{"compound": "InGaZnO4", "space_group": "P2/m", "system": "N on O's site next to Zn on Ga's site, Ga and Zn ordered in rows, charge +1, spin 1/2, on the O site with 2 Ga and 2 Zn at a mean 1.99 Å, about Cs symmetry, nucleus: N with 1 O at 1.35 Å, 1 Ga at 1.88 Å and 2 Zn at 2.18 to 2.20 Å, part of the defect and with the most spin", "method": "hybrid DFT (HSE06)", "remark": "this charge is never the stable one", "¹⁴N principal hyperfine coupling constant (smallest in magnitude) [MHz]": -6.58, "intermediate-magnitude principal value of the ¹⁴N hyperfine tensor [MHz]": -8.53, "largest-magnitude principal value of the ¹⁴N hyperfine tensor [MHz]": 78.8, "core polarisation term of the ¹⁴N isotropic HFCC [MHz]": -28.6}
{"compound": "the gas-phase dissociative electron attachment e⁻ + Al(SiMe3)Cl → Al(SiMe3) + Cl⁻", "method": "CCSD(T)//ωB97X-D3(BJ)", "remark": "not checked against measurements", "thermodynamic energy threshold E_thr at 0 K [eV]": 0.43}
{"compound": "clean Si(001)-2×1 having a lone germanium atom in the subsurface position just under the site", "system": "reaction SiH2Cl2(g) → SiHCl2* + H* (dissociative adsorption) at the two atoms of one dimer (bare Si and bare Si), surface supercell of 2.36 nm²", "method": "transition-state theory on r2SCAN+rVV10", "remark": "this method missed its lab check on barriers", "log₁₀ of the rate of crossing the barrier from the gas, per free site, in s⁻¹, at p = 1 Torr and T = 400 °C": 2.7, "log₁₀ of the rate of crossing the barrier from the gas, per free site, in s⁻¹, at p = 1 Torr and T = 600 °C": 2.4, "log₁₀ of the rate of crossing the barrier from the gas, per free site, in s⁻¹, at p = 1 Torr and T = 800 °C": 2.3, "log₁₀ of the rate of crossing the barrier from the gas, per free site, in s⁻¹, at p = 1 Torr and T = 1000 °C": 2.2, "log10 of the rate constant in s⁻¹ from the adsorbed state at 400 °C": 10.4, "log10 of the rate constant in s⁻¹ from the adsorbed state at 600 °C": 10.7}
{"compound": "CH2C(CH)CH2(ads) → CH2C(C)CH2(ads) + H(ads) on Al-terminated θ-phase CuAl2(001)", "method": "rev-vdW-DF2", "remark": "not checked against measurements; the surface itself rearranges", "surface reaction energy ΔE, each adsorbate in its own cell [eV]": 0.48}
{"compound": "N-transfer step from adsorbed NH2N to the W(110) surface, NH2N* → NH2* + N*", "method": "rev-vdW-DF2", "remark": "this method missed its lab check", "transition-state energy relative to the adsorbed reactant [eV]": 0.45}
{"compound": "Al–O cleavage reaction Al(OH)2(H2O)–OSi(OH)3 + H2O2 in water (aluminum silicate cluster model, O–O bond unbroken)", "system": "3 additional explicit waters, etchant concentration 1 mol/L, via initial coordination of the entering group to the metal", "method": "PBE0-D3(BJ)/SMD//B3LYP-D4", "remark": "this method missed its lab check; includes the metal's uptake of water; the metal may hold too few waters; forms with a further bridge, which can be much lower, were left out", "third-intermediate free energy relative to infinitely separated reactants (non-water ligand added to the metal, bond still intact, T = 25 °C) [kJ/mol]": 28.5, "G(TS4) − G(separated reactants) for Al-O cleavage at 25 °C [kJ/mol]": 47.0, "ΔG(separated reactants → product complex) at 25 °C [kJ/mol]": 13.0}
{"compound": "F on O's site in amorphous In-Ga oxide (In:Ga = 1:5)", "system": "at an O site originally bonded to Ga at 1.89 Å, Ga at 1.93 Å, Ga at 2.06 Å, Ga at 2.28 Å", "method": "DD-PBE0", "remark": "a learned potential made the glass; not checked against measurements; one site in one model; includes a lasting rearrangement of the glass", "E_CBM - E(1+/1-) [eV]": -0.39}
{"compound": "RuAl(110) (clean surface)", "system": "surface Ru atom (bonded to 6 Al and 4 Ru, and to Cl of the adsorbate; 0.1 Å above the adsorbate-free surface's top heavy atom; one of 3 alike) beside reacted GeCl4 (split into ClGe (on Ru) and 3 × Cl (on Al and Ru)), surface coverage 1.00 nm⁻²", "method": "r2SCAN ΔSCF on r2SCAN+rVV10 geometries", "remark": "its lab check passed, but had no case like this; its calibration, in a metal, may not carry over; other products may be lower", "Ru 3d5/2 binding energy (referenced to the Fermi level, calibrated to one measured line) [eV]": 278.69}
{"compound": "manganese–rhenium neutral-atom pair in isolation", "system": "b = 0 trajectory on the lowest electronic state found, as a function of relative translational energy", "method": "scalar-relativistic PBE0", "remark": "not checked against measurements", "minimum interatomic separation R_min in a collision at 300 eV [Å]": 0.842, "minimum interatomic separation R_min in a collision at 1000 eV [Å]": 0.637, "minimum interatomic separation R_min in a collision at 3000 eV [Å]": 0.4607}
{"compound": "aqueous cleavage of the Si-Si bond of SiH3-SiH3 (a cluster model of silicon) by water (helped by F⁻)", "system": "microsolvated by 3 extra waters, 1 mol/L etchant, associative route, not the most favorable path found", "method": "PBE0-D3(BJ)/SMD//B3LYP-D4", "remark": "this method missed its lab check", "maximum Gibbs energy rise from the reactants or any minimum to a later transition state at 25 °C [kJ/mol]": 100.5}
{"compound": "amorphous HfO2 on amorphous InGa3Zn2O8", "system": "model's 3 O atoms bonded to three Ga and one Zn in the amorphous InGa3Zn2O8 in a stack", "method": "PBEsol on HSE06 geometries", "remark": "atoms' shifts narrowly missed their lab check; one small model of the interface", "mean initial-state O 1s core-level shift (CLS), referenced to the average BE inside the a-InGa3Zn2O8 [eV]": 0.66, "lowest value of the initial-state O 1s core-level shift (CLS) with the mean line inside the a-InGa3Zn2O8 layer taken as zero [eV]": 0.41, "maximum initial-state O 1s binding energy minus the corresponding average inside the amorphous InGa3Zn2O8 [eV]": 0.91}
{"compound": "H-transfer step from adsorbed NHNH to the Ru(10-15) surface, NHNH* → NHN* + H*", "method": "rev-vdW-DF2", "remark": "this method missed its lab check", "transition-state energy relative to the adsorbed reactant [eV]": 0.99, "ETS − E(gas-phase reactant) [eV]": -2.20}